Simulation summary

| Crystal | Space group | Functional | Calculated band-gap energy [eV] |
|---|---|---|---|
| In3NP2 | P63mc | HSE06 | 0.00 |
| ZrPt2Zn | P4/mmm, #123 | HSE06 | 0.00 |